DFT results

r²SCAN gives CdBe2Zr2 (Cmmm) an interband ε2 (3 eV) of 11 and an interband ε2 (5 eV) of 9.7.

r²SCAN predicts that Ti3Fe2Al3 (P-62m) (remark: metallic, and in good metals electrons carry most of the heat) has a bulk over shear modulus of 1.51, a longitudinal sound speed of 6.76 km/s, a transverse sound speed of 4.00 km/s, a mean sound speed of 4.44 km/s, a Debye temperature of 535 K and a minimum lattice thermal conductivity of 1.4 W/(m K).

r2SCAN+rVV10 shifted to the HSE06 gap gives Bi2Pb3Se6 (R-3m) a calculated onset above band gap of 0.32 eV, an onset of direct absorption at 10 per μm of 1.81 eV, a direct absorption at 589 nm of 24 per μm and an efficiency of an ideal solar cell 0.5 μm thick by direct absorption of 23.0 %.

r²SCAN predicts that Zr4CuGa (I422) has a volume of 19.6 Å³/atom.

r²SCAN gives IrHgAg2F8 (P2/m) an energy of formation of -1.51 eV/atom.

r²SCAN gives Sr2RhPdAl4 (Amm2) a volume of 22.3 Å³/atom.

r²SCAN gives LaMg6Zn6 (Immm) (remark: metallic, and in good metals electrons carry most of the heat) an electronic thermal conductivity by Wiedemann Franz at 300 K of 59 W/(m K), a bulk over shear modulus of 1.36, a longitudinal sound speed of 5.05 km/s, a transverse sound speed of 3.08 km/s, a mean sound speed of 3.40 km/s, a Debye temperature of 381 K and a minimum lattice thermal conductivity of 0.88 W/(m K).

r²SCAN predicts that CaPdSi (Pnma) has a reflectance (450 nm) of 39 %, a reflectance (550 nm) of 38 %, a reflectance (633 nm) of 59 % and a reflectance (650 nm) of 60 %.